Within r²SCAN, BaSrMg2 (P4/mmm) is found to have a V_zz at the Ba nucleus of -1.76 ×10²¹ V/m², an EFG asymmetry parameter η at the Ba site of 0.00, a Ba quadrupolar coupling constant C_Q (absolute value) of 10.0 MHz, a frequency of the uppermost Ba NQR line of 5.02 MHz, a V_zz at the Sr nucleus of 1.08 ×10²¹ V/m² and an EFG asymmetry parameter η at the Sr site of 0.00.
Within r²SCAN, Li4RhPdCd2 (P-4m2) is found to have a real part of the dielectric function at 633 nm of -10 and an Im(ε) at 633 nm of 12.
Within r²SCAN, TiV4W2 (P1, #1) is found to have an electronic DOS at the Fermi energy of 1.04 per eV per atom.
Ta2Nb10RuAu3 (Pmmm) was studied in r²SCAN, where its ε_2 at 3 eV excluding the intraband (Drude) term equals 16 and its ε_2 at 5 eV excluding the intraband (Drude) term equals 9.6.